Within r2SCAN, Hf3Zr3N (space group Fd-3m) is found to have a calculated density of 10.16 g/cm3, an energy relative to competing phases of 308 meV atom⁻¹, a cohesive energy of 6.15 eV/atom and a total density of states (TDOS) at EF of 0.85 per eV per atom.
Within r²SCAN+U, Bi₂FeO₆ (space group P4₂/mnm) is found to have a B0 of 156 GPa.
Within r2SCAN, Ba₂MnO₃(100) surface (space group C2/c) is found to have a surface energy per unit area of 0.75 J m-2.
Within r2SCAN, Y₃Cu₂(111) surface (space group Cmmm) is found to have a work function Φ of 3.34 eV.
Hf₅Zr₂N₂ (space group C2/m) was studied in r2SCAN, where its modulus of rigidity (G) equals 60 GPa and its Young's modulus (Y) equals 159 GPa.
Ca₃Ni₂O₇ (space group Cmc2₁) was studied in r2SCAN, where its heat of formation equals -2.08 eV/atom.
L12 NbZn₃ was studied in r2SCAN, where its calculated density equals 8.08 g/cm3, its cohesive energy equals 2.91 eV/atom and its total density of states (TDOS) at EF equals 0.323 per eV per atom.
Within r²SCAN+rVV10, pyrite-type osmium(IV) sulfide(110) surface (space group Pa3̄) is found to have a surface energy per unit area of 2.11 J m-2.
Within r²SCAN+U, at the ground state's structure, Y₂BeO₄ (space group Pnma) is found to have an estimated energy of the trivalent cerium 5d state below the bottom of the conduction band of 0.32 eV.
Within learned potential, on a structure that it relaxed and DFT didn't, the (110) surface of Ti2NbZn (space group Fm-3m) is found to have a ML-potential ΔE_ads(CO) on the ML-relaxed, not DFT-relaxed, structure of -2.54 eV.
The Ag interstitial in ordered Sb₂Se₂.₆₂₅S₀.₃₇₅ (space group P1̄) was studied in the study of a defect (r²SCAN+rVV10, against HSE06's band edges), where its defect formation energy for a midgap Fermi level, minimized over the allowed atomic chemical potentials equals 0.47 eV and its energy to form the interstitial from its elemental reservoir at a mid-gap Fermi level equals 0.47 eV.
The (11-21) surface of CrGe2 (space group P6222) (no spin) was studied in PBEsol, where its surface energy per unit area equals 1.28 J m-2.